First-principles data

| Formula | Space group | System | Functional | Lattice constant a [Å] | Lattice constant c [Å] | Density [g/cm³] | Mean distance to the nearest neighbour [Å] | Shortest distance from Cd to its first shell of neighbours [Å] | Longest distance from Cd to its first shell of neighbours [Å] |
|---|---|---|---|---|---|---|---|---|---|
| TiCdCu2Te4 | I-42m | under uniaxial strain of +1% in the [110] direction | DFT (PBE) | 6.239 | 12.23 | 5.567 | 2.651 | 2.869 | 2.871 |